VNi4Ga (C2/m) by r²SCAN -> absorptive part of the interband relative permittivity at 0.5 eV 82, absorptive part of the interband relative permittivity at 0.75 eV 56, absorptive part of the interband relative permittivity at 1 eV 41, absorptive part of the interband relative permittivity at 1.25 eV 29, absorptive part of the interband relative permittivity at 1.5 eV 37, absorptive part of the interband relative permittivity at 2 eV 41